DFT results

Compound; Symmetry; System; Method; Remark; Result
Ba2Bi2O5; Ima2, no. 46; -; r²SCAN; without LO-TO splitting; ω_max(Γ) 588 cm⁻¹
Ti3AlC2N2; P3m1, no. 156; -; AM05; -; calculated E_g 0.00 eV
Ba3Y; Fm-3m, no. 225; -; HSE; -; "electronic density of states near the Fermi level (within about 0.2 eV) 1.093 states/eV per atom; average electron speed at the Fermi level 3.122 10⁵ m/s"
RhSbSe; P213; at 10 GPa; HSE; -; calculated E_g 1.30 eV
CaHfN2; R-3m, no. 166; -; HSE; -; volume per atom 12.9 Å3/atom
La4Cd3Ga; R-3m, no. 166; fixed La4Zn3Ga cell; r²SCAN; -; "average nearest-neighbor distance ⟨d_NN⟩ 3.180 angstrom; ⟨d⟩ from the Cd site to its 8 NNs 3.283 angstrom"
CsAuZnTe2; Cmme; -; r²SCAN; -; "length of lattice vector a 6.705 angstrom; unit-cell parameter b 14.57 angstrom; c lattice constant 7.192 angstrom; crystallographic density D_x 6.149 g/cc; average nearest-neighbor distance ⟨d_NN⟩ 2.893 angstrom"
InAl5Sb6; P3m1, no. 156; fixed InGa5Sb6 cell; GGA-PBEsol; -; softest optical mode frequency at q = 0 (negative if unstable) 26.28 cm⁻¹